Simulation summary

Q: What does MACE-MPA-0 (machine-learned potential) give for a Ga atom occupying a Cu lattice site (8-fold site) in ordered CuSe0.5Te0.5 (Pmm2, No. 25) (1 in 16) (remark: doubtful: it includes the strain energy of another functional's geometry)?
A: The ΔE_sub is -0.85 eV.

Task: estimate the DFT (PBEsol) result for a Mg atom occupying an Al lattice site in Ga2AlN2As (P3m1, No. 156) (1 in 4).
Answer: ΔE_sub -0.48 eV

Task: estimate the PET-OMat-S (machine-learned potential) result for a Sb atom occupying a Ge lattice site in WGeSi (I4mm, No. 107) (1 in 9).
Answer: ΔE_sub 1.46 eV

Q: What does r²SCAN+rVV10 give for an As atom occupying a Si lattice site in ordered Hf0.5Zr0.5SiSe0.75S0.25 (Cm, No. 8) (1 in 16) (remark: doubtful: it includes the strain energy of another functional's geometry)?
A: The ΔE_sub is 0.11 eV.

Q: What does SevenNet-0 (machine-learned potential) give for Zn substituting for Al (site 3 of 5) in GaAl5As4Sb2 (P1) (1 in 10)?
A: The ΔE_sub is 0.29 eV.

Task: estimate the DFT (PBEsol) result for P substituting for N (next to 1 Hf and 5 Ti) in TiHfCN (P4mm) (1 in 8).
Answer: ΔE_sub 2.88 eV

Task: estimate the PET-OMAD-S (machine-learned potential) result for P substituting for As (next to 4 Ga) in Ga3AlAs4 (Amm2) (1 in 16).
Answer: ΔE_sub -0.14 eV

Q: What does vdW-DF give for a Co atom occupying a Ga lattice site in LiPdGaCl6 (P-31c, No. 163) (1 in 4) (remark: doubtful: it includes the strain energy of another functional's geometry)?
A: The ΔE_sub is 1.56 eV.

Task: estimate the DFT (PBEsol) result for a S atom occupying an As lattice site in In4AlGaP4As2 (P2, No. 3) (1 in 4).
Answer: ΔE_sub -0.09 eV

Task: estimate the MACE-MPA-0 (machine-learned potential) result for an Al atom occupying a C lattice site in SnCSi6 (R3m, No. 160) (1 in 4).
Answer: ΔE_sub -0.75 eV

Task: estimate the DFT (r2SCAN) result for Cl substituting for C in rock-salt TaC (Fm-3m) (1 in 16) (remark: doubtful: it includes the strain energy of another functional's geometry).
Answer: ΔE_sub 2.78 eV

Q: What does DFT (PBEsol) give for Sn substituting for Ni in Ni2TlS2 (I4/mmm) (1 in 10)?
A: The ΔE_sub is 1.48 eV.

Q: What does PET-MAD-S 1.6 (machine-learned potential) give for S substituting for Te in HfZrSe3Te (P3m1) (1 in 4) (remark: doubtful: it includes the strain energy of another functional's geometry)?
A: The ΔE_sub is -1.26 eV.

Task: estimate the DFT (r2SCAN) result for Ta substituting for Mo in NbMoSe4 (P-6m2) (1 in 4) (remark: doubtful: it includes the strain energy of another functional's geometry).
Answer: ΔE_sub -0.63 eV

Q: What does DFT-LDA give for Sb substituting for Ge in a sheet of GeTiO3 (1 in 6) (remark: doubtful: it includes the strain energy of another functional's geometry)?
A: The ΔE_sub is 1.34 eV.

Q: What does DFT-LDA give for a Sb atom occupying a Mg lattice site in ordered Mg0.5Zn0.5O (P-4m2, No. 115) (1 in 8)?
A: The ΔE_sub is 5.77 eV.

Task: estimate the DFT (PBEsol) result for a Bi atom occupying a Se lattice site in ordered SnS1.5Se0.5 (Ima2, No. 46) (1 in 4) (remark: doubtful: it includes the strain energy of another functional's geometry).
Answer: ΔE_sub 1.36 eV

Q: What does DFT (PBE) give for a W atom occupying a Ti lattice site in TiSi (Cmmm, No. 65) (1 in 16) (remark: doubtful: it includes the strain energy of another functional's geometry)?
A: The ΔE_sub is 1.34 eV.

Q: What does DFT (PBE) give for a P atom occupying a Si lattice site (site 2 of 5) in SnSi5 (P3m1, No. 156) (1 in 20)?
A: The ΔE_sub is 0.36 eV.

Q: What does DFT-LDA give for a Fe atom occupying a Co lattice site in CoCuSi4 (R-3m, No. 166) (1 in 4) (remark: doubtful: it includes the strain energy of another functional's geometry)?
A: The ΔE_sub is 0.01 eV.

Task: estimate the DFT (r2SCAN) result for a Si atom occupying a Sb lattice site (5-fold site) in SrCu2Sb2 (Cmme, No. 67) (1 in 12).
Answer: ΔE_sub 0.59 eV

Task: estimate the PET-OMAD-S (machine-learned potential) result for a Pb atom occupying a Cu lattice site in chalcopyrite CuGaS2 (I-42d, No. 122) (1 in 8).
Answer: ΔE_sub 1.98 eV

Task: estimate the BLYP result for a Ti atom occupying an Al lattice site (next to 1 Ag and 11 Al) in AgAl5 (P2/m, No. 10) (1 in 30) (remark: doubtful: it includes the strain energy of another functional's geometry).
Answer: ΔE_sub -0.81 eV

Q: What does DFT-LDA give for substitutional Al (site 2 of 2) in R8 Si (1 in 32) (remark: doubtful: it includes the strain energy of another functional's geometry)?
A: The ΔE_sub is 0.60 eV.